We ran SevenNet-0 (machine-learned potential) on In₃PAs₂ (space group C222₁) (remark: without LO-TO splitting) and found that its highest-frequency Γ mode without LO–TO splitting is 293 cm⁻¹.